DFT results

Compound; Method; Remark; Calculated optical gap E_opt from Tauc extrapolation [eV]
amorphous Si26As14Te48S12; r2SCAN with HSE06's shift; "a learned potential made the glass; this method failed a lab check: Tauc gap, between like materials"; 1.15